First-principles data

Formula	System	Method	Remark	E_B(O 1s) (adsorbate-free surface E_vac = 0, calibrated to one experimental line) [eV]	O 1s BE shift from the substrate signal [eV]
amorphous SiO2 with 4.1 OH per nm²	surface O atom (bonded to Si, and to Al of the adsorbate; 0.1 Å below the adsorbate-free surface's top heavy atom) beside reacted AlEt3 (split into C4H10Al (on O) and C2H5 (on Si)), coverage 0.69 per nm²	PBEsol ΔSCF on r²SCAN+rVV10 geometries	its lab check passed, but had no case like this; one small patch, and a learned potential made the glass; the surface is metastable, as it has a lower form; other products may be lower	537.10	-1.06